1. Au2 Ge1 Se3 (Cc): LDA calculated min. direct gap 0.533 eV
2. Ba1 Ca2 S3 (Immm): PBEsol calculated VBM–CBM gap 2.05 eV
3. KF3 (R-3m): r²SCAN E_form -1.59 eV/atom
4. Nb1 Pt1 Rh1 Ru1 (Pmmm): optB88-vdW electronic density of states near the Fermi level (within about 0.2 eV) 0.578 states/eV per atom, mean Fermi velocity ⟨v_F⟩ 5.033 10⁵ m/s
5. ordered Rb₀.₂₅K₀.₅Na₀.₂₅Br (P2/m): r²SCAN cell volume per atom 35.2 A^3/atom
6. CuC₄N₂H₄Cl₂ (C2/m), at 1.5 GPa: HSE06+D3(BJ) maximum site-projected spin moment 0.690 μB
7. Nb3Sb (Pm-3n), at 2 GPa: PET-OMAD-S (machine-learned potential) isotropic shear modulus μ (Hill approximation) 86.38 GPa, E_VRH 222.4 GPa, elastic constant C11 316.6 GPa, elastic constant C12 103.4 GPa, elastic constant C44 75.03 GPa, VRH Poisson's ratio 0.287
8. Al1 Ga4 In2 P7 (Imm2), +2% uniaxial strain along [100], other dimensions held: PBEsol (remark: doubtful) ε(0) 13.2
9. Ag8 Co1 Cu1 (Cmmm), on the lattice of CoCuPt8: HSEsol (remark: doubtful) electronic density of states near the Fermi level (within about 0.2 eV) 0.204 states/eV per atom
10. As1 Rh1 Ti1 (F4̄3m): r²SCAN CBM effective mass 0.62 mₑ
11. Hg2Zn2S3Te (P3m1): MACE-MPA-0 (machine-learned potential) compression modulus 44 GPa
12. Li2 Rb1 Sb1 (R3̄m): r²SCAN E_form -0.70 eV/atom